crystal	symmetry	system	method	remark	top optical phonon [cm⁻¹]
ZrTiS4	P-3m1	-2.4% biaxial strain in the (0001) plane	MACE-MPA-0+D3(BJ) (machine-learned potential)	without LO-TO splitting	364